DFT results

## iron(II) titanate (FeTiO3) (P-1)
derived from the RPA on the spins' coupling (on r2SCAN+U's orbitals) results
remark: too small to rank the orders
RPA stabilisation of the most favourable antiparallel state with respect to the ferromagnet: 4 meV per magnetic atom

## KFeH4P4O14 (P-1)
derived from the RPA on the spins' coupling (on r2SCAN+U's orbitals) results
remark: too small to rank the orders
RPA stabilisation of the most favourable antiparallel state with respect to the ferromagnet: 1.2 meV per magnetic atom

## BiCoO3 (Pnma)
derived from the RPA on the spins' coupling (on r2SCAN+U's orbitals) results
RPA stabilisation of the most favourable antiparallel state with respect to the ferromagnet: 197 meV per magnetic atom

## FeGeLiO4 (Imma)
derived from the RPA on the spins' coupling (on r2SCAN+U's orbitals) results
RPA stabilisation of the most favourable antiparallel state with respect to the ferromagnet: 7 meV per magnetic atom

## FeLiMnO4 (Imma)
derived from the RPA on the spins' coupling (on r2SCAN+U's orbitals) results
RPA stabilisation of the most favourable antiparallel state with respect to the ferromagnet: 35 meV per magnetic atom

## cobalt gallate (CoGa2O4) (Fd-3m)
derived from the RPA on the spins' coupling (on r2SCAN+U's orbitals) results
RPA stabilisation of the most favourable antiparallel state with respect to the ferromagnet: 7 meV per magnetic atom

## Fe5(PO4)4 (P-1)
derived from the RPA on the spins' coupling (on r2SCAN+U's orbitals) results
remark: too small to rank the orders
RPA stabilisation of the most favourable antiparallel state with respect to the ferromagnet: 5 meV per magnetic atom

## O13P2V4 (P1)
derived from the RPA on the spins' coupling (on r2SCAN+U's orbitals) results
remark: too small to rank the orders
RPA stabilisation of the most favourable antiparallel state with respect to the ferromagnet: -0.5 meV per magnetic atom

## CdFeO8S2 (C2/m)
derived from the RPA on the spins' coupling (on r2SCAN+U's orbitals) results
remark: too small to rank the orders
RPA stabilisation of the most favourable antiparallel state with respect to the ferromagnet: 0.3 meV per magnetic atom

## Fe15O16 (P1)
derived from the RPA on the spins' coupling (on r2SCAN+U's orbitals) results
RPA stabilisation of the most favourable antiparallel state with respect to the ferromagnet: 53 meV per magnetic atom

## spinel manganese ferrite
derived from the RPA on the spins' coupling (on r2SCAN+U's orbitals) results
RPA stabilisation of the most favourable antiparallel state with respect to the ferromagnet: 161 meV per magnetic atom

## F6MoNa2 (P-31m)
derived from the RPA on the spins' coupling (on r2SCAN+U's orbitals) results
remark: too small to rank the orders
RPA stabilisation of the most favourable antiparallel state with respect to the ferromagnet: 0.0 meV per magnetic atom

## potassium iron(III) pyrophosphate (KFeP2O7) (P21/c)
derived from the RPA on the spins' coupling (on r2SCAN+U's orbitals) results
RPA stabilisation of the most favourable antiparallel state with respect to the ferromagnet: 6 meV per magnetic atom

## F4Li2OV (Cmcm)
derived from the RPA on the spins' coupling (on r2SCAN+U's orbitals) results
remark: too small to rank the orders
RPA stabilisation of the most favourable antiparallel state with respect to the ferromagnet: 0.0 meV per magnetic atom

## manganese antimonate (MnSb2O6) (P-31m)
derived from the RPA on the spins' coupling (on r2SCAN+U's orbitals) results
remark: too small to rank the orders
RPA stabilisation of the most favourable antiparallel state with respect to the ferromagnet: 2 meV per magnetic atom

## MnSiF6 (R-3)
derived from the RPA on the spins' coupling (on r2SCAN+U's orbitals) results
remark: too small to rank the orders
RPA stabilisation of the most favourable antiparallel state with respect to the ferromagnet: 0.3 meV per magnetic atom